Simulation summary

Crystal; Symmetry; System; Theory; Result
zinc-blende GaAs; F-43m; Si on As's site next to a vacancy of As, charge 0; r²SCAN; net atomic charge from Bader analysis for one As atom 6.0 Å from the center of the defect -0.66 e
aluminium nitride (AlN); P63mc, #186; As replacing N at the I2 fault, (0001) plane,, in the q = 0 charge state; r²SCAN; "Bader charge on As at the site closest to the fault plane -2.29 e; dNN(As), site closest to fault plane 2.23 Å; Bader charge of As far from the fault -2.31 e; dNN(As) far from the fault 2.228 Å; relaxation volume Ω_rel in the bulk-like region distant from the fault 17.8 Å^3"
carborundum (SiC); F-43m, #216; As substituting for Si at an extrinsic stacking fault (ESF) on (111), in the q = +1 charge state; r²SCAN; "Bader charge on As at the site closest to the fault plane 1.41 e; dNN(As), site closest to fault plane 1.923 Å; Bader charge of As far from the fault 1.38 e; dNN(As) far from the fault 1.927 Å"
CuAu-I ordered InGaAs2; P-4m2; vacancy of In next to interstitial H, In and Ga in alternate (001) planes (the real alloy is mostly random), charge -2, atom: As with 1 H at 1.51 Å, 2 Ga at 2.49 Å and 1 In at 2.64 Å, 1.5 Å from the defect; r²SCAN; "ground-state Bader charge of As -0.28 e; As Bader charge variation ΔQ with respect to the perfect lattice 0.41 e"
gallium mononitride (GaN); P63mc, #186; As substituting for N at an extrinsic stacking fault (ESF) on (0001), in the q = 0 charge state; r²SCAN; "Bader charge on As at the site closest to the fault plane -1.00 e; dNN(As), site closest to fault plane 2.249 Å; Bader charge of As far from the fault -1.02 e; dNN(As) far from the fault 2.251 Å; relaxation volume Ω_rel in the bulk-like region distant from the fault 17.2 Å^3"